DFT results

With vdW-DF2, we obtain for Y2LiC3O9F (P-6m2) a ΔHf of -2.6 eV/atom.

With GGA-PBEsol, we obtain for CdRb2Br4 (I4/mmm) (cell parameters taken from Rb2CrBr4) (remark: without LO-TO splitting) a maximum zone-center phonon frequency (no LO-TO splitting) of 224 1/cm.